Computed values

Cs2AgRhCl6 [Fm-3m, #225] / DFT (LDA) / volume: 23.8 Å³ per atom
Zr2Pd2AlSb [I-42d, #122] / r2SCAN+rVV10 / calculated smallest direct gap: 0.693 eV
C3Si5Ge8 [R3m, #160] / DFT (PBEsol) / density of states within about 0.4 eV of the Fermi level: 0.115 states/eV per atom / shear modulus (Hill average): 60.10 GPa / Young's modulus (Hill average): 148.8 GPa / elastic constant C11: 165.5 GPa / elastic constant C12: 54.01 GPa / elastic constant C13: 47.40 GPa
GaS [R3m] / DD-PBE0 / calculated smallest direct gap: 2.763 eV [measured: GaS (hexagonal layered, P63/mmc): smallest direct gap 3.1 eV]
YPt2Li [I4/mmm, #139] / DFT (PBEsol) / volume: 17.0 Å³ per atom
ordered K0.25Na0.25Li0.5BeP [C2/m, #12] / DFT (PBEsol) (remark: doubtful) / hole mass (harmonic mean over directions): 0.439 m_e
NbNiAl [F-43m, #216] / TPSS / calculated band gap: 0.00 eV
SrAg2S2 [I4/mmm, #139], lattice parameters set to BaAg2S2 values / DFT (LDA) / calculated band gap: 0.26 eV
Fe9Ge [C2/m, #12], under 10 GPa pressure / hybrid DFT (HSE06) / calculated band gap: 0.00 eV
KAlS2 [R-3m, #166] / DFT (PBEsol) / formation energy: -1.22 eV per atom
WO3 [P-42_1m, #113], +1.5% isotropic strain within the (001) plane / MACE-MPA-0 (machine-learned potential) (remark: doubtful) / energy relative to the unstrained cell: 4.110 meV/atom / mean in-plane stress, positive in tension: 3.362 GPa
Li2PbGeSe4 [I-42m, #121] / M06-SX / calculated band gap: 2.71 eV